Computed values

MACE-MPA-0 (machine-learned potential) gives Y₄SeTe₅ in #12 ((010) in-plane biaxial strain of +2.4%) a volume of 35.8 Å³ per atom.
r2SCAN meta-GGA gives IrNiCu₅ in #8 an energy of formation of 0.08 eV per atom.
rVV10 predicts that MnRu2As in P4/mmm (spins 120° spiral) (remark: doubtful) has an energy relative to the parallel start of 71.66 meV per Mn atom.
DFT (PBEsol) predicts that La2NiSnO6 in P4/mmm (at 3 GPa) (remark: doubtful) has a volume of 12.2 Å³ per atom.